We ran r²SCAN on rock-salt ScN [Fm-3m] (-1.5% biaxial strain in the (110) plane) and found that its lowest optical-branch frequency at the BZ center (negative for an imaginary mode) is 302.6 cm⁻¹.

When Hf2RhNi [P4/mmm, No. 123] is calculated with r²SCAN, the lowest optical-branch frequency at the BZ center (negative for an imaginary mode) is 76.48 cm⁻¹.